Calculated properties

Ti2MoFe [#10], uniaxial strain ∥ [001]: +2%, transverse dimensions constant / PBE / density of states within about 0.2 eV of the Fermi level: 1.153 states/eV per atom / mean Fermi velocity: 3.053 10⁵ m/s / spin polarisation near the Fermi level: -1.78 % / largest spin moment on one atom: 1.143 μB / energy relative to the unstrained cell: 3.545 meV/atom / uniaxial stress, positive in tension: 3.874 GPa
Li2TaNbS6 [R3], +2% biaxial strain in the (0001) plane / RPBE / calculated smallest direct gap: 1.061 eV
TiAsCl [P3m1], -0.5% biaxial strain in the (0001) plane / GW (G0W0 from PBEsol) / calculated band gap: 0.64 eV
ZnBi2Te4 [#166], lattice parameters set to MnBi2Te4 values / rev-vdW-DF2 (remark: doubtful: the gap is so narrow that the bands may be crossed or inverted) / calculated band gap: 0.06 eV
GaAlSb2 [#160], -1.5% [0001] uniaxial strain / SevenNet-l3i5 (machine-learned potential) (remark: without LO-TO splitting) / top optical phonon: 268 cm-1
half-Heusler MnPtSb / HSE06 / net moment: 1.43 μB/atom; vs expt.: saturation moment per atom 1.33 μB (C1_b half-Heusler)
WS3 [P-421m], at 2 GPa / LDA / volume: 25.2 Å³/atom
AgAl3 [R-3m] / r2SCAN / mean Fermi velocity: 10.51 10⁵ m/s
NbWSe2Te2 [P3m1] / rev-vdW-DF2 / density of states within about 0.2 eV of the Fermi level: 0.565 states/eV per atom
In2PSb [#156] / PBEsol / energy of formation: -0.07 eV/atom
CuAl3 [#65] / EAM (force field) / shear modulus (Hill average): 60.24 GPa / Young's modulus (Hill average): 160.5 GPa / Poisson's ratio (Hill average): 0.333 / longitudinal speed of sound in a polycrystal: 7.475 km/s / transverse speed of sound in a polycrystal: 3.745 km/s / elastic Debye temperature: 519.3 K
t-PtBi2, +1.2% (0001) biaxial strain / PBEsol / density of states within about 0.2 eV of the Fermi level: 0.439 states/eV per atom
CoNiGe2 [Pmc21], +1% biaxial strain in the (100) plane / CHGNet 0.3.0 (machine-learned potential) / volume: 13.5 Å³/atom
HfTiSi2 [#11], -1.6% (001) biaxial strain / CHGNet 0.3.0 (machine-learned potential) / energy relative to the unstrained cell: 3.609 meV/atom / mean in-plane stress, positive in tension: -2.269 GPa
GaIn2N3 [#164] / PBE / elastic constant C33: 357.6 GPa / elastic constant C44: 91.65 GPa / Poisson's ratio (Hill average): 0.307 / longitudinal speed of sound in a polycrystal: 5.872 km/s / transverse speed of sound in a polycrystal: 3.100 km/s / elastic Debye temperature: 451.4 K
GaAlS3 [R-3] / r2SCAN / mean electron mass: 0.67 m_e